Calculated properties

Compound  Space group  System  Method  Remark  Result
amorphous Ga-Zn oxide (Ga:Zn = 1:2)  -  Ga atom (bonded to 4 O; 2.99 Å from the defect) at an O vacancy (charge +2; the missing O was bonded to 3 Zn; nearest metals Zn at 1.8 Å, Zn at 1.9 Å, Ga at 3.0 Å, Ga at 3.1 Å and Ga at 3.2 Å)  r²SCAN  not checked against measurements; a learned potential made the glass; includes a lasting rearrangement of the glass; without the cell's charged background, about 0.2 eV higher per unit of positive charge; with the core hole its sign may differ  initial-state Ga 1s core-level binding energy shift relative to the Ga average in the defect-free film 0.28 eV; defect-induced initial-state shift in the Ga 1s binding energy of the same atom 0.43 eV
Ga2O3 with an amorphous structure  -  O atom (neighbours Ga at 1.87 Å (which has 4 O), Ga at 1.88 Å (4 O), Ga at 1.89 Å (3 O); 3.6 Å from the defect) at an O vacancy holding one H (charge 0; as H on metal; the missing O was bonded to 3 Ga; nearest metals Ga at 1.9 Å, Ga at 2.1 Å, Ga at 2.3 Å, Ga at 3.1 Å and Ga at 3.1 Å)  HSE06 on r2SCAN geometries  not checked against measurements; a learned potential made the glass; this form is never the stable one in HSE06  ¹⁷O a_iso -103 MHz; oxygen-17 principal hyperfine parameter A of smallest magnitude -93.0 MHz; intermediate-magnitude ¹⁷O A-tensor principal component -94.0 MHz; ¹⁷O hyperfine principal value (largest in magnitude) -121 MHz
amorphous Ga-Zn oxide (Ga:Zn = 5:1)  -  O atom (bonded to 2 Ga and 1 Zn; 2.99 Å from the defect) at an O vacancy holding one H (charge -1; as H on metal; the missing O was bonded to 3 Ga; nearest metals Ga at 1.9 Å, Ga at 2.0 Å, Ga at 2.5 Å, Ga at 2.9 Å and Zn at 3.0 Å)  LAK on r2SCAN geometries  such values missed their lab check; a learned potential made the glass; metals trap two of the electrons; includes a lasting rearrangement of the glass; the sign means little, as η is near 1  ¹⁷O quadrupole coupling C_Q (eQV_zz/h) -4.41 MHz
amorphous In-Ga-Zn-O (In:Ga:Zn = 1:4:1)  -  Ga atom (neighbours O at 1.87, 1.88 and 1.90 Å; H at 1.55 Å; nearest metal Zn at 2.83 Å; 1.55 Å from the defect) at an O vacancy holding two H (charge 0; as two H on metals; the missing O was bonded to 3 Ga; nearest metals Ga at 2.1 Å, Ga at 2.3 Å, Ga at 2.9 Å, Zn at 3.0 Å and Ga at 3.2 Å)  HSE06 on r2SCAN geometries  such values missed their lab check; a learned potential made the glass; includes a lasting rearrangement of the glass  ⁷¹Ga quadrupolar coupling constant C_Q -26.5 MHz; ηQ 0.49
hydroxylated α-Al2O3(0001), with 15.3 bridging OH per nm²  -  F atom (in a molecule with no bond to the surface; bonded to Cl) of intact adsorbed ClF3, coverage 0.73 per nm²  r2SCAN ΔSCF on r2SCAN+rVV10 geometries  not checked against measurements; less sure, as electrons probably drifted into a level that the hole pulls down; a charge-transfer final state, so the main line may lie higher  shift in fluorine 1s binding energy from that of fluorine bonded to chlorine at a distance of 1.61 Å in ClF3 vapour -5.18 eV; final-state (screening) part of the F 1s shift (relative to F bonded to Cl in gaseous ClF3, 1.61 Å from its heavy neighbour) -2.59 eV
Ge(100)-(2×1):H with one H per dimer atom  -  etch step (*Ge)2(*GeH)Ge• + NF3(g) → (*Ge)2(*GeH)GeF + NF2(g) (the dangling bond taking F from NF3), 1.28 nm² cell  rev-vdW-DF2//r2SCAN+rVV10  r2SCAN+rVV10 missed its lab check on barriers; semilocal DFT tends to lower or remove radicals' barriers  reaction barrier measured from the adsorbed initial state 0.06 eV; saddle-point energy relative to the separated-reactant asymptote -0.08 eV; reverse activation barrier with respect to the adsorbed final state 2.09 eV; effective barrier (largest energy rise from an earlier to a later state along the pathway, including desorption) 0.13 eV
gaseous ZrMeF2  -  name: difluoro(methyl)zirconium  G0W0@ωB97X-D3(BJ)//ωB97X-D3(BJ)  not checked against measurements  BE of occupied level 7 (levels counted from the highest, degeneracies grouped) 15.7 eV; BE of occupied level 8 (levels counted from the highest, degeneracies grouped) 21.9 eV; BE of occupied level 9 (levels counted from the highest, degeneracies grouped) 34.1 eV; BE of occupied level 10 (levels counted from the highest, degeneracies grouped) 35.1 eV; BE of occupied level 11 (levels counted from the highest, degeneracies grouped) 37.3 eV; BE of occupied level 12 (levels counted from the highest, degeneracies grouped) 38.2 eV
Rh(100): cyclo[C(CH2)CHCHCHCH]* → cyclo[C(CH)CHCHCHCH]* + H*  -  -  rev-vdW-DF2  -  d(C–H) at the transition state for the bond being cleaved 1.64 Å; transition-state imaginary-mode wavenumber with immobile slab atoms, sign dropped 819 1/cm; total net Bader charge of the adsorbed species in the TS geometry -0.36 e; ZPE correction to the forward barrier -0.19 eV
second transition state in the aqueous oxidation of the Si-H bond of SiH2(NH2)-H (a cluster model of hydrogen-rich nitride or polysilazane) by HO2⁻  -  3 further explicit waters, etchant at 1 mol/L, multistep oxidation; at this point: H transfer  B3LYP-D4/C-PCM  -  Si–H distance to the leaving group 1.492 Å; magnitude of the unstable-mode frequency 994 1/cm
freestanding ZrO2 membrane with (001) faces and 6 cation layers, derived from the antipolar orthorhombic Pbca polymorph  -  indexed on a 10.1 × 5.3 × 5.1 Å cell, bare, doped with 1 Sr for Zr and 1 O vacancy per 53 Å² cell, dopants in the second cation layer  r2SCAN+rVV10  not checked against measurements; includes a lasting rearrangement of the host  effective coordination number averaged over Sr sites 7.3; average nearest-neighbor bond length of Sr 2.506 Å; avg. Sr partial charge (Bader) 1.60 e; minimum distance between Sr and the oxygen vacancy 1.69 Å; average change in host bond vectors far from the dopant sites 0.04 Å
an O vacancy near the interface of orthorhombic Hf0.5Zr0.5O2(100) on amorphous Al2O3  -  1.9 Å into the amorphous Al2O3 from interface 2, at a site bonded to 3 Al, Fermi level at the VBM of orthorhombic Hf0.5Zr0.5O2, against O2 molecules  r²SCAN  one site in one model; not converged with the cell's size; not checked against measurements  formation energy (q = +1) 4.31 eV; formation energy (q = 0) 6.69 eV
MgZnO2 (Pmc2₁) with 6.25% Ga substitution for Zn (1.3×10²¹ cm⁻³)  -  ordered alloy, periodic array of neutral dopants, at the undoped r2SCAN lattice  r²SCAN  the same calculation in HSE06 missed its lab check  relative shift in the optical (conductivity) effective mass caused by the spin–orbit interaction (undoped host, rigid-band model, matched electron concentration) 0.0 %
the second transition state in the aqueous cleavage of the Si-N bond of SiF3-NHSi(NH2)3 (a cluster model of silicon nitride) by H3PO4  -  3 further explicit waters, etchant at 1 mol/L, associative path; at this point: 2 H transfers  ωB97M-V/SMD//B3LYP-D4  -  WBI(Si–N_leaving) 0.60; IAO partial charge of the central Si 1.98 e; IAO charge on the leaving N -1.08 e
zinc-blende ZnS  F-43m  vacancy of S, charge +2, atom: S with 4 Zn at 2.25 to 2.38 Å, 3.8 Å from the defect  r2SCAN ΔSCF  such values missed their lab check, which had only other elements  S 2p XPS chemical shift relative to the defect-free host 0.88 eV; S 2p initial-state CLS vs. defect-free bulk 0.88 eV; core-hole screening component of the sulfur 2p XPS chemical shift vs. the defect-free crystal 0.00 eV
isolated Ir adatom on Ni(111)  -  -  r2SCAN+rVV10  this method missed its lab check on barriers  minimum activation energy for surface diffusion by hopping 0.067 eV
clean GaN(10-10)  -  ordered monolayer of the phosphonic acid C7H9O3P (R-PO(OH)2 → RPO3H* + H*, R = benzyl, H* on a surface anion)  rev-vdW-DF2  this kind of calculation missed its lab check; at one density or more, protons moved, so the layer isn't quite the equation's product  packing density with the lowest energy per molecule among 2.43, 3.04 and 4.06 2.43 molecules/nm²
gas-phase ion-pair formation e⁻ + Zr(OMe)4(NHMe2) → Zr(OMe)4⁻ + HNMe2⁺ + e⁻  -  -  ωB97M-V//ωB97X-D3(BJ)  not checked against measurements  Eth (thermochemical, 0 K) 9.44 eV
Ti solute at the Σ13(510)[001] symmetric tilt grain boundary of fcc Al  -  substituting for Al, 2.46 solute atoms per nm²  r²SCAN  -  nearest-neighbor Ti-Al distance (shortest) 2.74 Å; expansion normal to the boundary relative to the clean boundary -0.11 Å
aqueous reaction SiF3(N(CH3)2) + H3PO4 → CH3(NHCH3) + SiF3(OP(O)(OH)2)  -  undissociated molecules at 1 mol/L in pure water, no explicit solvent  r2SCAN-D4/SMD//B3LYP-D4  checked against only a few measurements  free energy of reaction ΔGr (T = 25 °C) -27.3 kJ/mol
aqueous conversion of [Ba(C4H4O6)(OH)(H2O)5]⁻ (distorted dodecahedral, singlet, ligand bound by 2 carboxyl O, protonated at alcohol O ×2) to [Ba(C4H4O6)(OH)(H2O)4]⁻ (capped trigonal prismatic, singlet, ligand bound by 2 carboxyl O, protonated at alcohol O ×2)  -  balanced by liquid water; ligand, in any protonation state: L-tartrate  PBE0-D3(BJ)/SMD//B3LYP-D4 with no outer waters  not checked against measurements  standard Gibbs free energy change at 25 °C 1.4 kJ/mol
the reaction NH3* → NH2* + H* on Ru(10-15) precovered with 2.4 Me-amd per nm²  -  1.69 nm² cell, Me-amd: N,N'-dimethylacetamidinate  harmonic transition-state theory on RPBE//rev-vdW-DF2  -  log₁₀ of the forward rate constant kf (s⁻¹) at 200 °C 1.4; log₁₀ of the forward rate constant kf (s⁻¹) at 300 °C 3.5; log₁₀ of the forward rate constant kf (s⁻¹) at 400 °C 4.9; log10 of the reverse rate coefficient in s⁻¹ per surface site at 300 °C, for unit coverages of the reacting species 1.2
Ge atom dissolved interstitially in amorphous Ta75Si25  -  relaxed from the largest voids, mean over sites  r²SCAN  a learned potential made the glass  QTAIM charge of Ge at the saddle point of the hop with the smallest migration barrier -1.01 e; VB(Ge) at the TS of the lowest-Ea hop 17.7 Å³; on-site magnetic moment of germanium at the saddle point of the lowest-activation-energy hop 0 μ_B; distance from Ge to its nearest atom at the easiest hop's saddle 2.44 Å
yttrium in place of an titanium atom in amorphous Ti42Si8N50  -  mean over sites  RPBE on r2SCAN geometries  not checked against measurements; a learned potential made the glass  energy of substitution with Y and Ti chemical potentials taken from the bulk elements 0.31 eV
monoclinic (P21/c) Hf0.25Zr0.75O2 with Ca on 6.25% of the cation sites and compensating vacancies on 3.12% of the O sites  -  stress-free, one quasi-random Zr23Hf7Ca2O62 cell  LDA  not checked against measurements  tr(ε∞)/3 5.07